DFT results

At the r²SCAN+rVV10 level, SeEt2 adsorbed on α-cristobalite SiO2(101) with 4.9 single silanols per nm² (0.61 intact molecules per nm²) shows a net atoms-in-molecules (Bader) charge on the adsorbate of 0.09 e and an adsorbate-induced shift of the vacuum level of -0.15 eV.
According to rev-vdW-DF2, Ru(C2H5)Cp(CO)2 adsorbed on Ru(0001) precovered with 3.1 C2H5 per nm² (A = 1.59 nm²) has a net QTAIM charge on the adsorbate of -1.05 e, a change in surface work function after adsorption of -0.22 eV and a highest adsorbate normal-mode frequency (harmonic approximation) of 3169 cm⁻¹.
At the rev-vdW-DF2 level, CCHCHCCHC adsorbed on Ir(111) shows a net QTAIM charge on the adsorbate of -0.71 e, an adsorption-induced work function change at a coverage of one adsorbate per 1.03 nm² of -0.93 eV and a highest adsorbate normal-mode frequency (harmonic approximation) of 3097 cm⁻¹.
At the r²SCAN+rVV10 level, ZrCl4 adsorbed on Si0.5Ge0.5(100)-(2×1), with one H on each dimer atom (coverage 0.82 per nm², intact) (remark: one random arrangement of the alloy) shows a net atoms-in-molecules (Bader) charge on the adsorbate of -0.07 e and an adsorbate-induced shift of the vacuum level of 0.39 eV.
According to rev-vdW-DF2, MoO2Br2 adsorbed on Mo(321) precovered with 10.8 H per nm² (1.11 nm² cell) (remark: it may split as it lands; a ligand has nearly left the adsorbed molecule) has a net QTAIM charge on the adsorbate of -2.11 e, a change in surface work function after adsorption of -0.10 eV and a highest adsorbate normal-mode frequency (harmonic approximation) of 509 cm⁻¹.
At the r²SCAN+rVV10 level, HCl on aminated monoclinic HfO2(001) bearing 3.8 nm⁻² bridging NH2 and 3.8 nm⁻² bridging OH (0.95 intact molecules per nm²) (remark: the surface is metastable, as it has a lower form; at best metastable, as a reacted form is lower in r2SCAN+rVV10) shows a net atoms-in-molecules (Bader) charge on the adsorbate of -0.06 e and an adsorbate-induced shift of the vacuum level of 0.60 eV.
At the rev-vdW-DF2 level, NH2 on N/Ti-terminated TiN(100) shows a net QTAIM charge on the adsorbate of -0.53 e, an adsorption-induced work function change at a coverage of one adsorbate per 1.07 nm² of 0.06 eV and a highest adsorbate normal-mode frequency (harmonic approximation) of 3499 cm⁻¹.
At the rev-vdW-DF2 level, adsorbed SiHF on the Mo–Si-terminated t-MoSi2(110) surface (t = tetragonal) shows a net QTAIM charge on the adsorbate of -0.45 e, an adsorption-induced work function change at a coverage of one adsorbate per 1.25 nm² of 0.30 eV and a highest adsorbate normal-mode frequency (harmonic approximation) of 1512 cm⁻¹.
According to rev-vdW-DF2, CH2NH2 adsorbed on Ni-terminated δ-Ni2Si(100) (axes b < a < c) has a net QTAIM charge on the adsorbate of -0.14 e, an adsorption-induced work function change at a coverage of one adsorbate per 1.05 nm² of -0.71 eV and a highest adsorbate normal-mode frequency (harmonic approximation) of 3395 cm⁻¹.
At the r²SCAN+rVV10 level, Ta(NtBu)(NEt2)3 adsorbed on bare Si(100), with buckled dimers (p(2×2)) (0.42 intact molecules per nm²) (remark: at best metastable, as a reacted form is lower in r2SCAN+rVV10) shows a net atoms-in-molecules (Bader) charge on the adsorbate of -0.37 e and an adsorbate-induced shift of the vacuum level of -1.16 eV.
At the rev-vdW-DF2 level, chain-C6 adsorbed on Rh(211) (chain-C6: a chain of bare carbon atoms) shows a net QTAIM charge on the adsorbate of -1.34 e, an adsorption-induced work function change at a coverage of one adsorbate per 1.07 nm² of 0.11 eV and a highest adsorbate normal-mode frequency (harmonic approximation) of 1260 cm⁻¹.
According to rev-vdW-DF2, SiCl2N(C(CH3)(NCH3))(CH3) adsorbed on Si-terminated IrSi(011) (axes b < a < c) (remark: some starts fell apart, so it may be short-lived) has a net QTAIM charge on the adsorbate of 0.11 e, an adsorption-induced work function change at a coverage of one adsorbate per 1.57 nm² of -0.92 eV and a highest adsorbate normal-mode frequency (harmonic approximation) of 3070 cm⁻¹.
At the r²SCAN+rVV10 level, NO on bare alpha-Al2O3(0001) (0.73 intact molecules per nm²) shows a net atoms-in-molecules (Bader) charge on the adsorbate of -0.09 e, an adsorbate-induced shift of the vacuum level of -0.22 eV and an adsorbate magnetic moment, Hirshfeld spin analysis, magnitude of 0.93 μ_B.
At the r²SCAN+rVV10 level, SiH2Cl2 adsorbed on 4H-SiC(0001) with monolayer OH termination of the top Si atoms (1.02 intact molecules per nm²) (remark: an idealized termination) shows a net atoms-in-molecules (Bader) charge on the adsorbate of 0.01 e and an adsorbate-induced shift of the vacuum level of -0.11 eV.
According to rev-vdW-DF2, Ta(HI)NI2 adsorbed on N-terminated ε-TaN(10-11) (remark: some starts fell apart, so it may be short-lived) has a net QTAIM charge on the adsorbate of -0.75 e, an adsorption-induced work function change at a coverage of one adsorbate per 1.12 nm² of -0.82 eV and a highest adsorbate normal-mode frequency (harmonic approximation) of 1846 cm⁻¹.
According to rev-vdW-DF2, CH3CH2CH2CH2 on the Si-terminated (10-12) surface of NbSi2 has a net QTAIM charge on the adsorbate of -0.65 e, an adsorption-induced work function change at a coverage of one adsorbate per 1.53 nm² of -0.41 eV and a highest adsorbate normal-mode frequency (harmonic approximation) of 3014 cm⁻¹.